DFT results

[DFT (r2SCAN)] a-InGaZnO4 at a low density of 5.24 g/cm³, H atom (neighbours In at 1.79 Å (which has 4 O), In at 2.14 Å (5 O); nearest O at 2.62 and 2.77 Å) at an O vacancy holding two H (charge +1; as two H on metals; the missing O was bonded to 2 In and 2 Zn; nearest metals In at 2.0 Å, In at 2.2 Å, Zn at 2.2 Å, Zn at 2.3 Å and Ga at 3.4 Å) (remark: a learned potential made the glass; this form is never the stable one in HSE06): atomic s spin population ρ_s in the PAW sphere = 0.001 electrons